First-principles data

Calculations on an O atom (bonded to 3 In and 1 Ga; 3.61 Å from the defect) at an O vacancy (charge 0; the missing O was bonded to 1 In, 1 Ga and 2 Zn; nearest metals Ga at 1.5 Å, In at 1.9 Å, Zn at 2.2 Å, Zn at 2.5 Å and In at 3.5 Å) in amorphous InGaZnO4 cooled from the melt at 270 K/ps with HSE06 on r2SCAN geometries (remark: such values missed their lab check; a learned potential made the glass) yield a ¹⁷O NMR quadrupolar coupling parameter C_Q of 2.38 MHz.